Calculated properties

1. ferroelectric o-phase (Pca21) Hf₀.₅Zr₀.₅O₂ (111) layer between two grounded Ru (0001) contacts, 6 cation planes thick, ordered alloy, hcp Ru strained to fit the film, abrupt single-domain model, polarization counted from cubic fluorite, polarized from bottom to top, with one added O atom just under cation plane 2 from the bottom (by its place in the cubic fluorite), one per 45 Å², neutral cell: LDA on r²SCAN+rVV10 geometries (remark: not checked against measurements; the defect is spread over several sites) formation energy of the added O (relative to O2 at 0 K, uncorrected) -2.26 eV